r2SCAN run on BaAsP2 (space group P-1) finished: V/N = 26.0 Å3/atom
HSE06 run on rhombohedral BaZnGe₂O₆ (space group R3̄), on the lattice of SrZnGe2O6 finished: bulk elastic modulus = 151 GPa
r²SCAN+rVV10 run on cubic NbV₄Rh (space group F4̄3m) finished: V/N = 14.1 Å3/atom
HSE12s run on monoclinic NiPtBi₃ (space group P2₁/m), +1.5% uniaxial strain along [001] finished: electronic DOS in a window of about ±0.2 eV centered on the Fermi energy = 0.407 states/eV per atom
PET-OMat-S (machine-learned potential) run on rhombohedral BaCa₂Ag₂Ga₂ (space group R3̄m) finished: enthalpy of formation = -0.33 eV atom⁻¹
PBEsol+SOC run on orthorhombic RhPd₃ (space group Pmmn) (remark: doubtful: the run may have ended in a false, metastable or unconverged electronic or spin state) finished: net magnetic moment μ = 0.00 μ_B/atom
PBEsol run on orthorhombic ordered TaPtGe₀.₅Si₀.₅ (space group Pmc2₁) finished: V/N = 15.3 Å3/atom
SevenNet-0+D3(BJ) (machine-learned potential) run on rhombohedral Na₂SrBe₂F₈ (space group R3̄m) finished: C44 = 11.40 GPa, Poisson's ratio (Voigt–Reuss–Hill average) = 0.353, longitudinal wave speed cL in a polycrystal = 4.804 km/s, transverse sound velocity vt of the polycrystalline aggregate = 2.292 km/s, elastic Debye temperature θD = 338.9 K
HSE06 run on monoclinic CdZrSi₂O₇ (space group C2) finished: calculated E_gap = 5.47 eV
PET-OMat-S (machine-learned potential) run on monoclinic Mg₂ZrGeN₄ (space group P2/m) finished: Voigt–Reuss–Hill shear modulus = 117.6 GPa, polycrystalline Young's modulus (Hill) = 288.6 GPa, Poisson's ratio (Voigt–Reuss–Hill average) = 0.227, longitudinal wave speed cL in a polycrystal = 8.045 km/s, transverse sound velocity vt of the polycrystalline aggregate = 4.782 km/s, elastic Debye temperature θD = 712.4 K
HSE12s run on PbMg2Cl6 (space group P-31m), +3.38% shear strain between [1-100] and [11-20] finished: calculated E_gap = 5.23 eV
r2SCAN run on cubic Cd₃In (space group Pm3̄m) finished: electronic DOS in a window of about ±0.2 eV centered on the Fermi energy = 0.325 states/eV per atom, mean magnitude of the group velocity on the Fermi surface = 14.76 10⁵ m/s